Crystal & System & Theory & Remark & Result \\
\hline
scission of surface-bound Ru(CH2CHCHCH2)(CO) into surface-bound Ru(CO) and CH2CHCHCH2 on Ru(0001) & - & harmonic transition-state theory on rev-vdW-DF2 & this method missed its lab check on barriers & log10 of the forward rate constant in s⁻¹ (200 °C) 6.9; log10 of the forward rate constant in s⁻¹ (300 °C) 7.9; log10 of the forward rate constant in s⁻¹ (400 °C) 8.7; log10 of the backward rate constant in s⁻¹ (300 °C, per site at unit coverages) 9.3 \\
CH3O_ads → HCHO_ads + H_ads on silicon-terminated CoSi2(111) & - & harmonic transition-state theory on RPBE//rev-vdW-DF2 & - & log10 of the forward rate constant in s⁻¹ (200 °C) -0.3; log10 of the forward rate constant in s⁻¹ (300 °C) 1.8; log10 of the forward rate constant in s⁻¹ (400 °C) 3.2; log10 of the backward rate constant in s⁻¹ (300 °C, per site at unit coverages) 8.0 \\
reaction cyclo[CCHCHCHCHCH]* → cyclo[CCCHCHCHCH]* + H* on Mo/N-terminated β-Mo2N(001) & - & harmonic transition-state theory on rev-vdW-DF2 & this method missed its lab check on barriers & log10 of the forward rate constant in s⁻¹ (200 °C) 9.8; log10 of the forward rate constant in s⁻¹ (300 °C) 10.5; log10 of the forward rate constant in s⁻¹ (400 °C) 10.9; log10 of the backward rate constant in s⁻¹ (300 °C, per site at unit coverages) 8.1 \\
adsorbed Ti(CH3)2 + adsorbed H → adsorbed Ti(CH3) + adsorbed CH4 on Al-terminated Al3Ti(110) & - & harmonic transition-state theory on optB88-vdW//rev-vdW-DF2 & the same calculation in rev-vdW-DF2 missed its lab check on barriers; the saddle is only one stage's, and another may be higher; a lower minimum lies just before the saddle; DFT didn't follow the whole path & log10 of the forward rate constant in s⁻¹ (200 °C, per site at unit coverages) 5.4; log10 of the forward rate constant in s⁻¹ (300 °C, per site at unit coverages) 6.9; log10 of the forward rate constant in s⁻¹ (400 °C, per site at unit coverages) 7.9 \\
BO* dissociation to B* and O* on Ru/Si-terminated RuSi(110) (CsCl structure) & - & harmonic transition-state theory on rev-vdW-DF2 & this method missed its lab check on barriers; the surface itself rearranges & log10 of the forward rate constant in s⁻¹ (200 °C) -12.3; log10 of the forward rate constant in s⁻¹ (300 °C) -8.1; log10 of the forward rate constant in s⁻¹ (400 °C) -5.2; log10 of the backward rate constant in s⁻¹ (300 °C, per site at unit coverages) 4.3 \\
reaction Al(iPr-amd)(CH3)2* → Al(iPr-amd)(CH3)* + CH3* on Al/Ni-terminated NiAl(110) & iPr-amd: N,N'-diisopropylacetamidinate & harmonic transition-state theory on r2SCAN+rVV10//rev-vdW-DF2 & the same calculation in rev-vdW-DF2 missed its lab check on barriers & log10 of the forward rate constant in s⁻¹ (200 °C) 10.3; log10 of the forward rate constant in s⁻¹ (300 °C) 10.2; log10 of the forward rate constant in s⁻¹ (400 °C) 10.2; log10 of the backward rate constant in s⁻¹ (300 °C, per site at unit coverages) 6.5; log10 of the reaction probability per collision from the gas (300 °C) -1.0 \\
the reaction CCHCHCHC* → CCHCHCC* + H* on Ir(211) & - & harmonic transition-state theory on optB88-vdW//rev-vdW-DF2 & the same calculation in rev-vdW-DF2 missed its lab check on barriers & log10 of the forward rate constant in s⁻¹ (200 °C) 4.4; log10 of the forward rate constant in s⁻¹ (300 °C) 6.0; log10 of the forward rate constant in s⁻¹ (400 °C) 7.1; log10 of the backward rate constant in s⁻¹ (300 °C, per site at unit coverages) 5.9 \\
scission of surface-bound SiBr2CH3 into surface-bound CH3 and SiBr2 on Mo(110) & - & harmonic transition-state theory on RPBE//rev-vdW-DF2 & the path may rise further; only an estimate, as no saddle converged; further bonds break past the saddle & log10 of the forward rate constant in s⁻¹ (200 °C) 9.4; log10 of the forward rate constant in s⁻¹ (300 °C) 9.9; log10 of the forward rate constant in s⁻¹ (400 °C) 10.3; log10 of the backward rate constant in s⁻¹ (300 °C, per site at unit coverages) -2.3 \\
the reaction Ni(CO)4* → Ni(CO)3* + CO* on Ni/Si-terminated NiSi(111) precovered with 5.2 Si per nm² & 1.16 nm² cell & harmonic transition-state theory on optB88-vdW//rev-vdW-DF2 & the same calculation in rev-vdW-DF2 missed its lab check on clean surfaces' barriers; the surface itself rearranges; an adsorbed state may be short-lived; the barrier may be far too high, as the top wasn't joined to the reactant; no saddle, as the path falls straight to the products & log10 of the forward rate constant in s⁻¹ (200 °C) 12.9; log10 of the forward rate constant in s⁻¹ (300 °C) 13.1; log10 of the forward rate constant in s⁻¹ (400 °C) 13.1 \\
surface reaction Ir(C2H5)F5_ads → IrF5_ads + C2H5_ads at the Al/Ir-terminated (110) surface of IrAl & - & harmonic transition-state theory on optB88-vdW//rev-vdW-DF2 & the same calculation in rev-vdW-DF2 missed its lab check on barriers; only an estimate, as no saddle converged & log10 of the forward rate constant in s⁻¹ (200 °C) 6.8; log10 of the forward rate constant in s⁻¹ (300 °C) 8.1; log10 of the forward rate constant in s⁻¹ (400 °C) 9.0; log10 of the backward rate constant in s⁻¹ (300 °C, per site at unit coverages) -1.8 \\
*BHF2 → *BF2 + *H over W(110) & - & harmonic transition-state theory on rev-vdW-DF2 & this method missed its lab check on barriers & log10 of the forward rate constant in s⁻¹ (200 °C) 12.0; log10 of the forward rate constant in s⁻¹ (300 °C) 12.3; log10 of the forward rate constant in s⁻¹ (400 °C) 12.5; log10 of the backward rate constant in s⁻¹ (300 °C, per site at unit coverages) 11.1; log10 of the reaction probability per collision from the gas (300 °C) 0.0 \\
CO loss from RhCl(CO)2* to give RhCl(CO)* and CO* on Rh(111) with a pre-existing adlayer of 7.9 CO per nm² & lateral cell area: 1.01 nm² & harmonic transition-state theory on rev-vdW-DF2 & this method missed its lab check on clean surfaces' barriers; an adsorbed state may be short-lived; may be too fast, as any rise to the separated fragments isn't counted & log10 of the forward rate constant in s⁻¹ (200 °C) 9.1; log10 of the forward rate constant in s⁻¹ (300 °C) 9.7; log10 of the forward rate constant in s⁻¹ (400 °C) 10.1 \\
the reaction COH* → CO* + H* on Si-terminated Mo5Si3(110) & - & harmonic transition-state theory on rev-vdW-DF2 & this method missed its lab check on barriers & log10 of the forward rate constant in s⁻¹ (200 °C) 3.5; log10 of the forward rate constant in s⁻¹ (300 °C) 5.1; log10 of the forward rate constant in s⁻¹ (400 °C) 6.3; log10 of the backward rate constant in s⁻¹ (300 °C, per site at unit coverages) -3.4 \\
reaction Al(CH3)3* + RuCl4* → Al(CH3)3Cl* + RuCl3* on the Al-terminated RuAl(100) surface & - & harmonic transition-state theory on rev-vdW-DF2 & this method missed its lab check on barriers; close to its periodic image, so may depend on the cell's size; further bonds break past the saddle & log10 of the forward rate constant in s⁻¹ (200 °C, per site at unit coverages) 5.5; log10 of the forward rate constant in s⁻¹ (300 °C, per site at unit coverages) 6.7; log10 of the forward rate constant in s⁻¹ (400 °C, per site at unit coverages) 7.5 \\
conversion of Ta(NH)F5* + H* to Ta(NH)F4* + HF* on the N termination of ε-TaN(10-11) & - & harmonic transition-state theory on optB88-vdW//rev-vdW-DF2 & the same calculation in rev-vdW-DF2 missed its lab check on barriers; freeing the products takes more than this barrier; the barrier may be far too high, as the path may not begin at the reactant's lowest pose; only an estimate, as no saddle converged; a reactant or product has no intact minimum & log10 of the forward rate constant in s⁻¹ (200 °C, per site at unit coverages) -2.9; log10 of the forward rate constant in s⁻¹ (300 °C, per site at unit coverages) -0.2; log10 of the forward rate constant in s⁻¹ (400 °C, per site at unit coverages) 1.7 \\
SiBr2CH3* → SiBrCH3* + Br* on the Si-terminated tetragonal WSi2(112) surface & - & harmonic transition-state theory on rev-vdW-DF2 & this method missed its lab check on barriers; no saddle, as the path falls straight to the products & log10 of the forward rate constant in s⁻¹ (200 °C) 8.5; log10 of the forward rate constant in s⁻¹ (300 °C) 9.1; log10 of the forward rate constant in s⁻¹ (400 °C) 9.6; log10 of the backward rate constant in s⁻¹ (300 °C, per site at unit coverages) 5.3 \\